Computed values

| Compound | Space group | Theory | Mean electron mass [electron masses] |
|---|---|---|---|
| C4H14N2O10Te2V2 | P-1, No. 2 | r²SCAN+U+rVV10 | 5.50 |
| Ba2DyAg5S6 | C2/m | DFT (r2SCAN) | 0.56 |
| C18H16Ge | C2/c | r²SCAN+rVV10 | 14.00 |
| LiScPdSn | F-43m, No. 216 | DFT (r2SCAN) | 0.91 |